First-principles data

We ran revTPSS on rhombohedral Al$_5$SbAs$_4$ (R3m) and found that its CBM effective mass is 0.31 m_e. We ran SevenNet-0 (machine-learned potential) on tetragonal Na$_3$Cl$_2$Br (I4/mmm) (+3% biaxial strain in the (110) plane) and found that its cell volume per atom is 26 Å^3/atom. When a 2D form of Sn$_2$ZrPtS$_4$Se$_4$ (+3% uniaxial strain in its plane, at right angles to a shortest lattice vector, other dimensions held) is calculated with r2SCAN meta-GGA, the average nearest-neighbour interatomic distance is 2.545 Å, the geometric thickness (center to center of the outermost atoms) is 3.238 Å, the shortest Se–X distance (X in the first shell) is 2.537 Å and the longest Se bond length in the first coordination shell is 2.724 Å. When a sheet of Bi2Se3 is calculated with GLLB-SC, the calculated band gap E$_g$ is 1.8 eV. When trigonal ZrTaSnSe$_6$ (P3m1) (+0.5% uniaxial strain along [11-20]) is calculated with r²SCAN+D3(BJ), the cell volume per atom is 25 Å^3/atom. We ran DFT (PBE) on Ta3NbC4 (Cmmm) (-3% uniaxial strain along [010]) and found that its longest C bond length in the first coordination shell is 2.262 Å and its avg. transverse strain ε$_T$ is 0.428 %. When hexagonal Pd$_3$Si$_2$ (P-6m2) is calculated with WC, the calculated band gap E$_g$ is 0.0 eV. When trigonal SiGe (P3m1) is calculated with DFT (PBE), the cell volume per atom is 22 Å^3/atom. When a 2D form of Sb$_2$SeTe$_2$ (-1.5% uniaxial strain along a shortest lattice vector) is calculated with r2SCAN meta-GGA (remark: doubtful), the VBM depth below vacuum is 5.0 eV. We ran GFN1-xTB (tight binding) on orthorhombic GeSi$_{15}$ (Amm2) (+1.5% biaxial strain in the (010) plane) and found that its calculated direct band gap is 0.472 eV. We ran SevenNet-0 (machine-learned potential) on monoclinic Y$_6$ScInN$_8$ (C2/m) and found that its cell volume per atom is 14 Å^3/atom. We ran DFT (PBEsol) on a 2D form of TiSnF$_8$ (+1% biaxial strain in its plane) and found that its electron affinity (EA) is 6.5 eV. We ran r2SCAN meta-GGA on rhombohedral InBSb$_2$ (R3m) and found that its density of electronic states g(E) within roughly 0.2 eV on either side of the Fermi level is 0.154 states/eV per atom. When trigonal MgCdCa$_8$Se$_{10}$ (P3m1) is calculated with MACE-MPA-0 (machine-learned potential), the softest optical mode frequency at q = 0 (negative if unstable) is 26.66 1/cm. When BaSr2O3 (P-3m1) (-3% uniaxial strain along [0001]) is calculated with DFT (PBEsol), the elastic strain energy is 6.175 meV/atom and the applied uniaxial stress (σ > 0 for tension) is -3.417 GPa. When PbZrO2Se (P4mm) (-1% biaxial strain in the (100) plane) is calculated with GLLB-SC, the hole eff. mass (directional harmonic avg.) is 0.696 m_e.